Compound	Symmetry	Theory	Remark	Result
CuInSn$_{2}$O$_{6}$	No. 146	vdW-DF-cx	doubtful: the average over energy may be far from the value at the Fermi level itself, and can even change the other way	average DOS within approximately ±0.2 eV of the Fermi level 0.729 states/eV per atom
BaPdMnGa	No. 160	r2SCAN+SOC	-	average DOS within approximately ±0.2 eV of the Fermi level 0.358 states/eV per atom; maximum atom-resolved spin moment 3.984 μ_B; max. abs. orbital moment on a single atom 0.010 μ_B